Simulation summary

Q: What does LDA give for Ba2NiCdC6 (Fm-3m) (remark: doubtful: it includes the strain energy of another functional's geometry)?
A: The ΔE<sub>f</sub> is 1.9 eV/atom.

Q: What does BKS (force field) give for α-quartz SiO2 (P3221) (remark: doubtful)?
A: The ΔE relative to I-42d is -84.00 meV atom⁻¹.

Task: estimate the PBEsol result for InAlGa₂As₂P₂ (Pm).
Answer: ρ<sub>calc</sub> 4.516 g/cc, mean nearest-neighbor separation 2.415 Å, unit-cell edge length a 6.571 Å, unit-cell edge length b 3.980 Å, unit-cell edge length c 6.931 Å and conventional unit cell angle β 90.13 °

Q: What does PET-OMAD-S (machine-learned potential) give for NaAgCl2 (P-3m1)?
A: The ΔE<sub>f</sub> is -1.1 eV/atom.